1. anatase TiO2 with 1 Ba for Ti and 2 Ta for Ti in 16 formula units, lowest arrangement found, stress-free, space group P1, the ideal anatase cell's axes a ≤ b: DFT-PBEsol (remark: not checked against measurements; includes local shifts around the defects) mean polar off-centring of titanium along the a axis 0.018 Å, average polar displacement of Ti along b 0.010 Å, average polar displacement of Ti along c 0.005 Å
2. CH₂NH(a) → CH₂(a) + NH(a) at the Si-terminated NbSi₂(10-12) surface: rev-vdW-DF2 (remark: this method missed its lab check; the surface itself rearranges) forward activation barrier from the adsorbed reactant 0.91 eV, ETS − E(gas-phase reactant) -1.01 eV
3. the reaction SiCl2SiCl3* → SiCl3* + SiCl2* on Si-terminated C54-TiSi2(111) precovered with 8.8 Si per nm², 1.36 nm² cell: rev-vdW-DF2 (remark: the barrier may be too high, as the path starts above the reactants' lowest state) length of the breaking Si-Si bond at the TS 2.73 Å, ν‡ (magnitude of the imaginary frequency, fixed slab) 57 1/cm, transition-state net Bader charge of the adsorbate -0.30 e, zero-point energy correction to the forward activation energy -0.05 eV
4. HfCl₄ adsorbed on the clean MgO(100) surface, undissociated, 0.71 molecules/nm²: r2SCAN+rVV10 (remark: not checked against measurements; a bond of the surface opens) Ead (negative values indicate attraction to the surface) -2.46 eV
5. dried amorphous SiO₂ surface exposing strained Si sites (free OH density 1.4 nm⁻²), HfCl4 adsorbed on a full inhibitor layer of aniline (bound by aniline → C6H6N* + H*; 1.4 per nm²), less one molecule per cell,, lateral cell area: 1.45 nm²: r2SCAN+rVV10 (remark: not checked against measurements; one patch of a glass that a learned potential made; the slab has a lower form) energy of molecular adsorption, with negative values meaning bound -1.45 eV
6. Cl substituting for Ni at the coincidence interface of NiAl(110) with Ru(0001), substituting on the most open Ni site, one solute atom per 0.93 nm², matched at 8:15 surface cells, rotated by 30°, Ru strained by -0.2% and -2.2%: DFT (r2SCAN) (remark: not checked against measurements; an idealized interface, with no sites tried inside the Ru) E_seg vs. substitutional solute in bulk NiAl (E_seg < 0: segregation favored) -1.59 eV
7. HCOOH adsorbed on Ru(10-15): optB88-vdW//rev-vdW-DF2 (remark: the same calculation in rev-vdW-DF2 missed its lab check on binding energies; some starts fell apart, so it may be short-lived) harmonic ΔG_ads at 200 °C, 10 Pa -0.02 eV, harmonic ΔG_ads at 300 °C, 10 Pa 0.24 eV, harmonic ΔG_ads at 400 °C, 10 Pa 0.50 eV
8. cubic yttrium oxide [Ia-3, no. 206], Pt substitutional on Y (Pt_Y), Wyckoff position 24d, coordinated by 6 O at an average distance of 2.28 Å: r2SCAN with HSE06 band edges (remark: the carriers may be the host's own; a charge may not be stable) maximum stable charge state, q_max 3 e
9. interstitial oxygen in amorphous InGaZnO₄ quenched at 3 K/ps, at a site where it rests at charge 0 as a peroxide ion, with O bonded to Ga at 1.89 Å, In at 2.19 Å, and O bonded to Zn at 1.96 Å, In at 2.25 Å, Ga at 2.33 Å: DFT (r2SCAN) (remark: a learned potential made the glass; not checked against measurements, and a related check on crystals missed; a single hole may be bound too weakly; one site in one model) defect correlation energy U_eff -0.33 eV
10. amorphous ternary oxide containing indium and zinc in a mole ratio of 1 to 2, In atom (neighbours O at 2.10, 2.10, 2.10 and 2.26 Å; nearest metal Zn at 2.89 Å; 1.81 Å from the defect) with the most spin in its sphere at an O vacancy (charge +1; the missing O was bonded to 1 In and 3 Zn; nearest metals Zn at 1.7 Å, In at 1.8 Å, Zn at 2.2 Å, Zn at 2.7 Å and In at 3.2 Å): HSE06 on r2SCAN geometries (remark: a learned potential made the glass; it may ionize in a larger cell; this form is never the stable one in HSE06) s-projected atomic spin population (PAW sphere) 0.077 electrons, α minus β p-electron population in the atom's PAW sphere 0.044 electrons, net spin of d character in the atom's projector augmented-wave sphere 0.011 electrons
11. single F-for-O substitution in an amorphous oxide with cation composition In:Ga:Zn = 3:2:1, O site, d(O–Ga) = 1.85, 1.88 Å and d(O–In) = 2.20 Å in the pristine structure, EF = E_CBM, chemical potentials from ½F₂ and ½O₂: DFT (r2SCAN) (remark: a learned potential made the glass; not checked against measurements; one site in one model) defect formation energy E^f[X^q] for q = +1 -0.92 eV
12. gaseous TeF⁺, triplet, cation of: tellurium monofluoride: ωB97X-D3(BJ) Te–F interatomic distance 1.833 Å
13. cubic indium oxide, K interstitial (Kᵢ): HSE06 + a hydrogenic model with r2SCAN's band mass (remark: a lower state may be missing; the host's gap may be too narrow; this method missed its lab check) (0/+1) CTL above the VBM 2.58 eV, donor ionization energy (0/+1) 0.03 eV
14. gas-phase DEA channel W(CO)₂(NO) + e⁻ → W(CO)₂ + NO⁻: CCSD(T)//ωB97X-D3(BJ) (remark: not checked against measurements; some of this molecule's thresholds have a large triples correction) 0 K thermochemical limit for the reaction 3.29 eV
15. antimony-doped Hf₀.₅Zr₀.₅O₂ in the polar Pca2_1 phase, Sb on 18.8% of cation sites with compensating V_O on 4.69% of O sites, zero stress, single Hf₁₃Zr₁₃Sb₆O₆₁ SQS, single domain, axis 1 ∥ long axis, axis 3 ∥ P (fluorite reference): hybrid DFT (HSE06) (remark: not checked against measurements) d33,f of a substrate-clamped film along the c axis -5.81 pm/V
16. zinc blende AlN with Ca on 4.17% of the cation sites and Hf on 4.17% of the cation sites, stress-free, one quasi-random Al44Ca2Hf2N48 cell: HSE06 on r2SCAN+rVV10 geometries (remark: this method missed its lab check) calculated band-gap energy (counting any defect levels) 3.18 eV